* BaRhIrAl2 (I-4m2), on the lattice of BaRhIrSn2: DFT-PBEsol (remark: doubtful) intraband plasma frequency ωp (E ∥ c) 2.282 eV, ρ0 × λ (∥ c) 34.12 10⁻¹⁶ Ω m²
* ordered Al0.5In0.5N (P-4m2, No. 115): DFT (r2SCAN) average high-frequency dielectric constant 5.668, directionally averaged long-wavelength refractive index 2.381
* KRb3In4Pb2Sn2 (I4mm): MACE-MPA-0 (machine-learned potential) compression modulus 13 GPa
* Rb4Li2BiSb (Amm2): DFT-PBEsol Voigt–Reuss–Hill shear modulus 6.89 GPa, VRH Young's modulus 17.65 GPa, ω_max(Γ) of the simulation cell 422.0 cm^-1, E_mix (ref. Rb2LiBi and Rb2LiSb, both Cmcm) 0.303 meV per atom, polycrystalline Poisson's ratio ν (Hill average) 0.280, isotropic aggregate VP 2.488 km s⁻¹
* zircon-type ZrSiO4, +2% biaxial strain in the (110) plane: DFT (r2SCAN) wavenumber of the lowest-lying optical phonon at the Brillouin zone centre (negative if imaginary) 150.1 cm^-1, orientation-averaged phonon thermal conductivity at 300 K 17.94 W/m·K, phonon thermal conductivity κph in the plane normal to c at 300 K 17.54 W/m·K, lattice thermal conductivity in the c direction at 300 K 18.74 W/m·K, direction-averaged lattice contribution to the thermal conductivity at 300 K with every element isotopically pure 18.25 W/m·K; vs measured: unstrained ZrSiO4 (zircon, I41/amd): thermal conductivity 5.02 W/(m K) (ceramic, 298 K), thermal conductivity 0.0401 W/(cm K) (single crystal, in the basal plane, 318.7 K, natural crystal with some impurity), thermal conductivity 4.05 W/(m K) (single crystal, along c, 311 K, natural mineral, high vacuum apparatus)
* Ti3WTa2 (Amm2, No. 38), on the lattice of Ta2WMo3: DFT-PBEsol electron-phonon coupling constant λ 1.194, mean free path of electrons at 300 K 1.727 nm
* In2Ba3O6 (I4/mmm, No. 139): DFT-PBEsol static dielectric constant ε0 28.6
* In4AlPSb4 (R3m): rMS-RPBEl (remark: doubtful: it includes the strain energy of another functional's geometry) E_f -0.09 eV/atom